First-principles data

first transition state in the aqueous oxidation of the Si-Si bond of SiH(OH)-Si on an edge of a ten-atom cage cut from silicon and capped with H, as on a (100) face (a cluster model of silicon) by H2O2 with HF, 3 further explicit waters, etchant at 1 mol/L, its parts already together, multistep oxidation; at this point: Si-O forms and 5 H transfers by ωB97M-V/SMD//B3LYP-D4 → Wiberg index of the scissile Si–Si bond to the leaving group 0.96, IAO net charge q(Si) of the central atom 0.68 e, IAO-derived partial atomic charge on the Si being displaced 0.03 e, Si-O WBO (bond being formed) 0.29
Ti [P63/mmc], free-standing 3.94 nm thick (0001) film, 17 atomic layers by DFT-r2SCAN (remark: magnetic here, unlike the bulk, perhaps spuriously) → separation of atomic planes 1 and 2 from the top after relaxation 2.202 angstrom, separation of atomic planes 2 and 3 from the top after relaxation 2.410 angstrom, separation of atomic planes 3 and 4 from the top after relaxation 2.290 angstrom
freestanding (001)-oriented HfO2 thin film 6 cation layers thick, cut from the ferroelectric orthorhombic Pca2_1 phase, c-polar, 1×2 cell, 2 OH⁻ on the +P face and 2 H⁺ on the −P face, 1 Al-for-Hf and 1 F-for-O per 52 Å² cell, dopants in the surface cation layer at the +P end by r2SCAN+rVV10 (remark: not checked against measurements) → average bond-vector distortion on doping, cation layer 1 counted from the P⁺ face 0.15 angstrom, average bond-vector distortion on doping, cation layer 2 counted from the P⁺ face 0.06 angstrom, average bond-vector distortion on doping, cation layer 3 counted from the P⁺ face 0.02 angstrom, average bond-vector distortion on doping, cation layer 4 counted from the P⁺ face 0.01 angstrom, average bond-vector distortion on doping, cation layer 5 counted from the P⁺ face 0.00 angstrom, average bond-vector distortion on doping, cation layer 6 counted from the P⁺ face 0.00 angstrom
oxygen vacancy (V_O) close to the interface between amorphous La2O3 and amorphous SiO2, 3.3 Å deep in a-SiO2 from interface 2, bonded to 2 Si, for EF at the valence band edge of a-La2O3 and O2 molecules as the reservoir by DFT-HSE06 (remark: one site in one model; a nearby site is lower; a lower state of another sort isn't counted; not checked against measurements) → ΔHf (q = +2) 2.77 eV
rearranged form of bare β-Si3N4(0001), one impact of a neutral 50 eV Ar atom, incident at 55° from the normal, on a line that passes 0.82 Å from N 0.5 Å below the top and 1.53 Å from Si 1.9 Å below the top, slab at 0 K, depths below the host's highest atom, negative above it by r2SCAN molecular dynamics (remark: one trajectory, not a mean) → total kinetic energy of the slab atoms after 115.5 fs 13.61 eV, total kinetic energy of the slab atoms after 156.8 fs 10.53 eV, total kinetic energy of the slab atoms after 532 fs 5.54 eV
substitutional Mg at the Al site of the Σ5 (310)[001] symmetric tilt grain boundary in CsCl-type IrAl, one segregated atom for every 0.85 nm² of boundary by RPBE (remark: not checked against measurements) → solute segregation energy to the energetically preferred site from a substitutional site in bulk IrAl (negative if bound) -0.01 eV
gaseous AlMe2(OAc), name: (acetato)dimethylaluminium by binary-encounter-Bethe (BEB) theory on Hartree-Fock orbitals with an ωB97M-V threshold (remark: this method missed its lab check) → maximum total ionisation cross section by electron impact 15.1 Å²
dimerized Si0.5Ge0.5(100) (2×1) with one Cl adsorbed on every dimer atom, recoil ejection of GeCl from the surface, outward momentum normal to the surface imparted to the entire GeCl moiety, attached via 3 Ge–Si bonds with its Ge lying 2.09 Å beneath the topmost atom, 1.22 nm² simulation cell, 0 K by r2SCAN+rVV10 on r2SCAN geometries (remark: not checked against measurements) → frozen-geometry removal energy E_rem of neutral GeCl 5.71 eV
ZrSiO4 with an amorphous structure, one Kr atom, at one cell's bottleneck, in a ring of 3 Zr, 2 Si and 5 O atoms, centred 2.14 Å from the nearest atom of the undisturbed glass, closest contact Kr to O 2.56 Å by transition-state theory on r2SCAN+rVV10 (remark: not checked against measurements; a learned potential made the glass; bonds of the glass change; uncertain by an order of magnitude or more; a real film may be far more permeable) → common logarithm of that cell's permeation coefficient in mol/(m s Pa) for a dilute gas at 25 °C -69.1, common logarithm of that cell's permeation coefficient in mol/(m s Pa) for a dilute gas at 200 °C -48.9, common logarithm of that cell's permeation coefficient in mol/(m s Pa) for a dilute gas at 400 °C -38.7, common logarithm of that cell's permeation coefficient in mol/(m s Pa) for a dilute gas at 900 °C -28.3
amorphous 2:1:3 indium-gallium-zinc oxide, O atom (bonded to 2 In and 2 Zn at 1.90 to 2.30 Å), pristine structure from quench run 3 by HSE06 on r2SCAN geometries (remark: such values missed their lab check; a learned potential made the glass) → nuclear quadrupole coupling constant C_Q of ¹⁷O -2.36 MHz
amorphous In-Ga-Zn oxide (In:Ga:Zn = 4:1:1), H atom (neighbours In at 1.94 Å (which has 5 O), In at 2.01 Å (5 O); nearest O at 2.73 and 2.77 Å) at an O vacancy holding one H (charge +1; as H on metal; the missing O was bonded to 4 In; nearest metals In at 2.1 Å, In at 2.3 Å, In at 2.5 Å, In at 2.6 Å and Ga at 3.3 Å) by LAK on r2SCAN geometries (remark: such values missed their lab check, which had only other elements; a learned potential made the glass) → ²H NMR quadrupolar coupling parameter C_Q -0.028 MHz, asymmetry ηQ of the quadrupole coupling tensor 0.67
hexagonal germania, interstitial K atom by DD-RSH-CAM (remark: a lower state may be missing; the host's gap may be too wide; this method missed its lab check) → transition level ε(+/0) measured from the VBM 8.15 eV, transition level ε(+/0) measured down from the CBM 0.23 eV
gaseous WS, name: tungsten monosulfide by G0W0@ωB97X-D3(BJ)//ωB97X-D3(BJ) (remark: not checked against measurements; a ground state's spin is unsure) → ionization energy of occupied level 1, counted from the highest, degenerate levels grouped 7.0 eV, ionization energy of occupied level 2, counted from the highest, degenerate levels grouped 8.3 eV, ionization energy of occupied level 3, counted from the highest, degenerate levels grouped 8.6 eV, ionization energy of occupied level 4, counted from the highest, degenerate levels grouped 10.8 eV, ionization energy of occupied level 5, counted from the highest, degenerate levels grouped 10.9 eV, ionization energy of occupied level 6, counted from the highest, degenerate levels grouped 11.8 eV
outward B diffusion at the (111) facet of ferromagnetic Ni, 2.1 at./nm² of B, subsurface-to-surface migration between the most stable sites, starting depth up to 2.15 Å by RPBE on rescaled rev-vdW-DF2 geometries (remark: not checked against measurements) → Ea (overall, without ZPE) 1.45 eV
AlN (aluminum nitride), complex formed by an O-for-N substitution and a Sc-for-Al substitution, charge 0, spin 1/2, about C1 symmetry, nucleus: Sc with 3 N at 2.02 to 2.13 Å and 1 O at 2.14 Å, part of the defect and with the most spin by r2SCAN on HSE06 geometries (remark: transition-metal guests' couplings missed their lab check; the orbital term is left out, and may be large) → ⁴⁵Sc isotropic hfc constant 123 MHz, anisotropic hyperfine constant b of ⁴⁵Sc (A∥ = a + 2b) 36.0 MHz
reaction Ti(N(CH3)2)2(NH2)(Cp)* → Ti(HN(CH3)2)(N(CH3)2)Cp(NH)* on N/Ti-terminated TiN(100) by rev-vdW-DF2 (remark: further bonds break past the saddle) → N–H distance in the transition state, breaking bond 1.06 angstrom, d(N–H) at the transition state for the incipient bond 1.66 angstrom, imaginary frequency of the transition state (magnitude, rigid slab) 94 cm-1, total net Bader charge of the adsorbed species in the TS geometry -0.49 e, ΔE_ZPE‡ for the forward reaction -0.02 eV
monoclinic zirconium dioxide [P21/c, No. 14], Zn-for-Zr substitution, charge -1, spin 1/2, about C1 symmetry, nucleus: Zr with 7 O at 2.02 to 2.33 Å, 4.67 Å from the atom with the most spin by DD-PBE0 on HSE06 geometries (remark: this charge is never the stable one; the isotropic part is numerically unsure by about 3 MHz; the isotropic part lacks core polarization) → isotropic hyperfine parameter a for zirconium-91 -7.48 MHz
Y substituting for Hf at the 180° domain wall on (010) in ferroelectric orthorhombic (Pca2_1) HfO2, with the tetragonal pattern reversed and the polar layers in register, which is locally Pbca, at -2% biaxial strain across the polar axis, charge -1, defect at (0, 0, 0) of the non-polar parent's cell, one defect per 52 Å² of wall, wall moving with oxygen crossing the cation plane by HSE06 on r2SCAN+rVV10 geometries (remark: not checked against measurements; uncorrected for its images' field, which can attract the wall) → Eb (wall step through the defect, easier direction) 0.945 eV, barrier to the wall stepping through the defect in the less favourable direction 0.997 eV, Ea for domain-wall motion past the defect (overall, easy direction) 0.960 eV, ΔE_barrier for the DW to pass the defect, overall, harder direction 0.997 eV
H interstitial near the SiO2–Ge(001) interface, 7.2 Å within the Ge at interface 2, 2 Ge bonding partners in the +1 state and 1 Ge in the -1 state, EF = VBM(Ge), H2 molecule as reference by HISS (remark: one site in one model; not checked against measurements) → ΔHf (q = +1) 1.10 eV, ΔHf (q = 0) 1.74 eV, ΔHf (q = -1) 2.28 eV
α-cristobalite SiO2(101) with 4.9 Si–H per nm², recoil ejection of Si from the surface, 30.41 eV Si recoil perpendicular to and away from the surface, site 2.36 Å below the outermost atom, 4 Si–O surface bonds, cell area 1.63 nm², 0 K, one run by r2SCAN molecular dynamics → polar emission angle of SiO on clearing the surface 12 °, tangential translational energy of the SiO fragment as it breaks free of the surface 0.05 eV, internal kinetic energy E_kin,int of SiO on clearing the surface 2.60 eV, lattice kinetic energy as the departing SiO clears the slab 3.53 eV, maximum atomic displacement in the slab as the SiO clears the surface 3.23 angstrom
GaP (gallium phosphide), Ir-for-Ga substitution, N↑ − N↓ equivalent to 3 μB at q = -1 and 2 μB at q = -2 by HISS (remark: the spin is unsure; such barriers missed their lab check, and real ones can be far lower) → Eb (Marcus), electron capture, q = -1 0.04 eV
orthorhombic Ta3N5 (tantalum(V) nitride) [Cmcm, No. 63], Ba-for-Ta substitution, 4c site, 6 nitrogen neighbours, average distance 2.08 Å, chemical potentials fixed at the pure-element values by DFT-HSE06 (remark: a hybrid suits this metal reservoir poorly; not checked against measurements) → midgap formation energy 6.24 eV, lowest-formation-energy charge state at midgap 1 e, formation energy E_f of the defect with charge +1 for a Fermi level at the top of the valence band 5.10 eV, formation energy E_f of the defect with charge -3 for a Fermi level at the top of the valence band 10.50 eV
amorphous In-Ga-Zn oxide (In:Ga:Zn = 2:1:1), In atom (bonded to 6 O; 2.74 Å from the defect) at interstitial H (charge +1; as a hydroxyl; nearest metals Zn at 2.5 Å, In at 2.5 Å, Ga at 2.7 Å, In at 2.7 Å and In at 2.9 Å) by HSE06 on r2SCAN geometries (remark: such values missed their lab check, which had only other elements; a learned potential made the glass; includes a lasting rearrangement of the glass) → indium-115 quadrupolar coupling C_Q 182 MHz
otherwise bare GaSb(110), reaction H2(g) + CH3* → H* + CH4(g) (exchange with a surface group; the molecule's H atom bonds to the surface group's C atom, and the rest of the molecule stays on the surface) at a surface Ga atom, H bonded to a neighbouring Sb, A = 1.58 nm² per cell by r2SCAN+rVV10 → TS distance between the H and C atoms that become bonded 1.46 angstrom, transition-state interatomic distance of the H–H bond broken in the reaction 1.00 angstrom, d(Ga–C) at the TS (bond cleaved) 2.19 angstrom, lower bound on ν_imag at the transition state 1150 cm-1
Zn2SnO4 (P4122) with F replacing 6.25% of the O atoms, i.e. 3.1×10²¹ F atoms per cm³, periodic neutral doping, mixed 3 Zn / 1 Sn neighbour shell, cell fixed at the r2SCAN lattice of the undoped host, site symmetry 1, no SOC by DFT-r2SCAN (remark: the same calculation in HSE06 missed its lab check; another form is close in energy, and other methods may prefer it) → c-axis electron conductivity mass of the pristine host under equivalent rigid-band n-type doping 0.580 m_0, Drude effective mass transverse to the c axis of the dopant-free host with the same number of electrons in rigid bands 0.596 m_0
CH3C(CH)NH2 adsorbed on CoSi2(110) exposing both Co and Si atoms by rev-vdW-DF2 → adsorbate net charge from Bader charge analysis -1.00 e, work function shift on adsorption at 1 adsorbate per 1.21 nm² -0.91 eV, highest unscaled harmonic adsorbate frequency ω_max 3289 cm-1
OH-terminated m-HfO2(-111) (terminal OH: 2.3 nm⁻², bridging OH: 2.3 nm⁻²), surface O atom (bonded to H and Hf, and to Hf of the adsorbate; 0.1 Å above the adsorbate-free surface's top heavy atom) beside the adsorbed product of the step O-HfBr3* + H2O → O-HfBr2(OH)* + HBr (earlier: HfBr4 binds at O-H and loses Br as HBr), adsorbed at an areal density of 0.76/nm² by PBEsol ΔSCF on r2SCAN+rVV10 geometries (remark: its lab check passed, but had no case like this; the product may have lower forms) → ΔEB(O 1s) relative to the substrate line 1.75 eV
gaseous LuF2, name: lutetium difluoride by binary-encounter-Bethe (BEB) theory on G0W0 levels//ωB97X-D3(BJ) (remark: not checked against measurements) → maximum total ionisation cross section by electron impact 6.88 Å², energy of the electron-impact ionisation cross-section maximum 108 eV
alpha-aluminum oxide [R-3c, No. 167], complex formed by a Hf-for-Al substitution and a N-for-O substitution, charge +1, spin 1/2, about C1 symmetry, nucleus: O with 4 Al at 1.87 to 2.01 Å, 2.73 Å from the atom with the most spin by r2SCAN on HSE06 geometries (remark: in a test radical the isotropic part was over 25% off the all-electron value) → Fermi contact hyperfine coupling a_iso of ¹⁷O -5.01 MHz, anisotropic part b of the ¹⁷O hyperfine interaction (A∥ = a_iso + 2b) -3.99 MHz
Mo(110) with no preadsorbed species, band of the Al-O stretch of O bonded to Al, C and two Mo (mixed with the skeletal bend at O bonded to Al, C and two Mo; skeletal bend at Mo bonded to Al, 10 Mo and O; the higher in wavenumber of 2 such; one mode per cell) at the reacting site after the step AlMe2(OiPr) → AlMe(OiPr)* + Me*, slab model with a cell area of 1.1 nm² by rev-vdW-DF2 (remark: not checked against measurements; the product may have lower forms) → IR intensity per cell from the dynamic dipole normal to the surface 0.3 km/mol
vacancy-compensated Zn-doped Pca2₁ Hf0.5Zr0.5O2, Zn on 3.12% of cation sites and vacancies on 1.56% of O sites, ε = 0% (biaxial), (111) film, Zr16Hf15ZnO63 SQS supercell, uniform P reversal along the tetragonal-mediated path by DFT (LDA) (remark: not checked against measurements) → polarization reversal barrier 41.3 meV per formula unit, reaction energy of polarization switching, E_final − E_initial, without dopant rearrangement 9.4 meV per formula unit, half the switched polarization along c 51.8 μC cm⁻²
cubic yttria, complex formed by a Ge-for-Y substitution and a vacant Y site, charge -1, spin 1/2, on the Y site with 6 O at a mean 2.28 Å and the Y site with 6 O at a mean 2.28 Å, about C1 symmetry, nucleus: Y with 6 O at 2.20 to 2.49 Å, 2.21 Å from the atom with the most spin by r2SCAN on HSE06 geometries (remark: this charge is never the stable one; the isotropic part lacks core polarization) → ⁸⁹Y isotropic hyperfine coupling constant 8.90 MHz, axial component b of the ⁸⁹Y hyperfine tensor (where A∥ = a + 2b) -0.12 MHz